First-principles data

trigonal In2GaN3 (space group P-3m1), uniaxial strain ∥ [0001]: -0.75% / TASK (remark: doubtful: the run may have ended in a false, metastable or unconverged electronic or spin state) / computed band gap: 1.36 eV
rhombohedral ordered Mg0.5Zn0.5Te (space group R3m) / DSH / computed Eg^dir: 2.665 eV